First-principles data

compound & space group & case & method & work function [eV] \\
\hline
intermetallic LaPdGaAl$_{2}$ & - & (100)-oriented slab, ~9 Å thick ({100} of the parent tetragonal lattice), outermost Al replaced by In & BEEF-vdW & 4.2 \\
intermetallic TiTaSn & - & (001)-oriented slab, approx. thickness 7 Å, Pb instead of the outermost Sn & DFT (PBEsol) & 4.0 \\
cesium vanadium sulfide (CsVS$_{2}$) & C2/c & (100) face, 10.2-Å-thick slab & DFT (PBEsol) & 3.3 \\
intermetallic MgTi$_{2}$Ir$_{2}$ & - & (101)-oriented slab, slab thickness of about 11 Å, surface indexed in the ordered cell & optPBE-vdW & 4.0 \\
Fe6Co & - & (11-20) film, about 10 Å thick ({321} on the underlying cubic axes), with Mn for the outermost Fe & HSE12s & 4.0 \\
intermetallic BaLa$_{3}$ & - & (11$\bar{2}$0)-oriented slab, film thickness ~11 Å & DFT (PBEsol) & 2.6 \\
titanium antimonide (Ti$_{5}$Sb$_{3}$) & I4/mcm & (101) face, 4.8-Å-thick slab & DFT (PBEsol) & 4.3 \\
MoFeRhNi & I-4m2 & (100) surface, 3.6 Å film & DFT (PBEsol) & 4.8 \\